First-principles data

With r2SCAN+rVV10, we obtain for C18H48Ge5 [R3] a VBM-referenced center of mass of the occupied H 1s partial DOS of -4.98 eV.
With DFT-r2SCAN, we obtain for Cr3FeAs4 [P2/m] an electric field gradient V_zz at Fe of -12.3 ×10²¹ V/m² and a Fe quadrupolar asymmetry parameter η_Q of 0.46.
Calculations on SnAg₂TeSe₂ [Cmc2₁] with r2SCAN+rVV10 yield a ratio of bulk to shear moduli (K/G) of 4.35, a P-wave velocity V_P of 3.24 km s⁻¹, a speed of sound (transverse waves) of 1.36 km s⁻¹, a mean sound velocity v_m of 1.54 km s⁻¹, a Debye temperature (Θ_D) of 149 K and an amorphous limit of the lattice thermal conductivity of 0.35 W/(m·K).
Calculations on MgBa₂SeO₆ [Fm3̄m] with r2SCAN shifted to the HSE06 gap yield a direct absorption coefficient at 589 nm of 0.00 per μm and an ideal solar cell efficiency η (thickness L = 0.5 μm, direct absorption) of 3.1 %.
With r2SCAN+rVV10, we obtain for VSnKTe₄ [Pm] a mean Bader atomic volume of potassium of 23.2 Å3, a mean Bader atomic volume of tin of 20.6 Å3, a mean Bader atomic volume of vanadium of 12.2 Å3 and a mean Bader atomic volume of tellurium of 42.9 Å3.
With r2SCAN+rVV10, we obtain for C12H10BiBr3N2 [P-1] an E_form of -0.1 eV per atom.
Calculations on IrIn6Bi2 [Amm2] with r2SCAN+rVV10 yield a modulus of elasticity in shear of 18.5 GPa, a modulus of elasticity in tension of 50.7 GPa, a transverse contraction ratio of 0.37, a calculated density of 9.46 g/cm^3, a bulk modulus −V(∂P/∂V) of 63.9 GPa and an A_U of 0.25.
Calculations on CuZr₂N [Cmcm] with DFT-r2SCAN yield a C11 of 297 GPa, a C12 of 94.4 GPa, a C13 of 102 GPa, a C22 of 275 GPa, a C23 of 96.5 GPa and a C33 of 342 GPa.
With DFT-r2SCAN, we obtain for Ni₃Ba₂Ge₂ [Pmma] a Ge 4p orbital occupancy per atom of 3.6 and an occupied Ge 4p band centre relative to E_F of -2.85 eV.
With DFT-r2SCAN, we obtain for In3GaO6 [R-3] an average net Bader charge per In atom of 1.96 e, an average net Bader charge per Ga atom of 2.00 e and an average net Bader charge per O atom of -1.31 e.
With DFT-r2SCAN, we obtain for HgCu₂O₄ [I4₁/amd] an electron density-of-states effective mass of 6.1 m0, an effective density of states in the conduction band at room temperature of 3.8e+20 cm⁻³, an energy separation between the two lowest conduction bands of 0.00 eV, an effective mass of holes of 2.2 m0, a m_h* (DOS) of 3.3 m0 and a valence band effective density of states N_v at room temperature of 1.5e+20 cm⁻³.
Calculations on Ca2Rh2Sn [C2/c] with DFT-r2SCAN yield a C46 of 4.3 GPa.
Calculations on Cd₄HgO₅ [I4/m] with DFT-r2SCAN yield a plasma frequency of 1.08 eV, a Fermi-surface rms average of v_F of 2.70 ×10⁵ m/s, a bulk resistivity × electron mean free path of 200 ×10⁻¹⁶ Ω m², an ω_p,min of 1.02 eV, a largest intraband plasma frequency of 1.20 eV and a ρ_0λ along the best axis of 114 ×10⁻¹⁶ Ω m².
With DFT-r2SCAN, we obtain for CaFe3N3 [P21/m] a mean atomic volume of 12 Å³ per atom.
With r2SCAN+U, we obtain for RbCr2F7 [P2/m] a hole mass 18° off the c-axis of 26 m0.
With DFT-r2SCAN, we obtain for Mn₂YB₆ [Immm] a C44 of 201 GPa, a C55 of 189 GPa and a C66 of 190 GPa.